Computed values

ZnCu5Ni (Cm) was studied in r²SCAN, where its zinc electric field gradient (Vzz) equals -0.94 ×10²¹ V/m², its η of the EFG at Zn equals 0.08, its Zn quadrupolar coupling magnitude equals 2.78 MHz and its highest nuclear quadrupole resonance frequency of zinc equals 0.833 MHz.
Within r²SCAN, Ga3AuLa3Ge2 (P-62m) is found to have a density of states at the Fermi energy of 0.49 per eV per atom.